Al substituting for Hf in a stack of amorphous HfO2 sandwiched between TiN(001) electrodes, 8.8 angstrom from the electrode's outer atomic plane at interface no. 2, inside non-crystalline HfO2, bonding partners 6 O, 8.6×10¹³ per square centimetre; LAK (remark: one site in one model); charge state at the electrode's Fermi level: -1 e; number of Bader electrons that the electrode gains from the defect: -0.46; Bader charge of the Al atom: 2.60 e
vacancy on an O site in an Mo(110)/a-Al2O3/Mo(110) stack enriched by 6.2 O atoms per square nanometre, 5.9 angstrom from the electrode's outer atomic plane at interface no. 2, inside non-crystalline Al2O3, bonding partners 3 Al, 8.9×10¹³ per square centimetre; r2SCAN (remark: one site in one model); charge state at the electrode's Fermi level: 0.00 e; shortest distance across the vacancy, Al-Al: 2.62 Å
O vacancy in monoclinic ZrO2(010) stack with TiN(001) electrodes and 5.5 extra O per nm², monoclinic ZrO2 region, 7.1 Å away from the last atomic plane of the electrode at interface 1, bonded to 4×Zr, 9.2×10¹³ cm⁻²; LAK (remark: one site in one model; another charge is nearly as low); charge state at the electrode's Fermi level: 1 e; number of Bader electrons that the electrode gains from the defect: 0.38
an O vacancy in a stack of amorphous SiO2 between Ru(0001) electrodes with 1.1 more O per nm², 8.0 Å from the electrode's outer plane at interface 2, in the amorphous SiO2, at a site bonded to 2 Si, 10.5×10¹³ per cm²; r2SCAN (remark: one site in one model); charge state at the electrode's Fermi level: 0.00 e; number of Bader electrons that the electrode gains from the defect: 0.00; shortest distance across the vacancy, Si-Si: 2.43 Å
interstitial O in a stack of orthorhombic Hf0.5Zr0.5O2 between TiN(111) electrodes with 5.6 more O per nm², 5.5 Å from the electrode's outer plane at interface 1, in the orthorhombic Hf0.5Zr0.5O2, 6.3×10¹³ per cm²; HSE06 (remark: one site in one model; run without spin); charge state at the electrode's Fermi level: -2 e; number of Bader electrons that the electrode gains from the defect: -0.89; length of the O atom's shortest bond, to Zr: 2.07 Å; Bader charge of the O atom: -1.31 e
N on O's site in a stack of amorphous SiO2 between Mo(110) electrodes with 1.8 more O per nm², 4.7 angstrom from the electrode's outer atomic plane at interface no. 1, inside non-crystalline SiO2, bonding partners 2 Si, 8.9×10¹³ per square centimetre; r2SCAN (remark: one site in one model); charge state at the electrode's Fermi level: -1 e; number of Bader electrons that the electrode gains from the defect: -0.37; Bader charge of the N atom: -2.33 e; length of the N atom's shortest bond, to Si: 1.6 Å